Calculated properties

compound	space group	system	theory	remark	B_0 [GPa]	lab value
B6 La1	P4/mmm	at the lattice parameters of PuB6	r2SCAN meta-GGA	-	200	unstrained B6 La1 (Pm-3m): bulk modulus = 170 GPa (200 K, from elastic constants)
Al2 Ga1 In1 P3 Sb1	Imm2	-	PET-OMat-S (machine-learned potential)	-	62	-
Cr3 Ru4 Zn1	R-3m	-	PET-OMat-S (machine-learned potential)	-	221	-
Ir13 Mn3	Amm2	-	r2SCAN meta-GGA	not the ground state	297	-
ZrTiSi	I4/mmm	-	DFT (PBEsol)	-	141	-
C4 Cr1 Si1 Ti2	P3m1	-	DFT (PBEsol)	-	185	-
Ag1 Pt6 Zr1	Amm2	-	SevenNet-l3i5 (machine-learned potential)	-	206	-
Hf1 Mo2 N5 Ti2	R3m	-	SevenNet-l3i5 (machine-learned potential)	-	283	-